First-principles data

Formula, Space group, Theory, Remark, Result
BiNb3O24P6, "R3, no. 146", DFT-r2SCAN, -, electronic part of the relative permittivity (εel) 3.41; phonon contribution to the static permittivity 8.46; index of refraction (n) 1.85; Δn 0.036; R (below Eg) 0.088; clamped-ion polarisability 52.9 Å³ per formula unit
BaNi2O8P2, "R-3, no. 148", DFT-HSE06, -, electronic part of the relative permittivity (εel) 3.07; index of refraction (n) 1.75; Δn 0.036; R (below Eg) 0.075; clamped-ion polarisability 15.2 Å³ per formula unit
Au(AsF6)F, Imma, r2SCAN and HSE06, has imaginary modes, electronic part of the relative permittivity (εel) 2.26; index of refraction (n) 1.50; Δn 0.217; R (below Eg) 0.040; clamped-ion polarisability 10.1 Å³ per formula unit; frequency of the highest polar LO mode 759 1/cm
BaN10Si7, "Pc, no. 7", DFT-HSE06, -, electronic part of the relative permittivity (εel) 3.98; index of refraction (n) 1.99; Δn 0.015; R (below Eg) 0.110; clamped-ion polarisability 25.4 Å³ per formula unit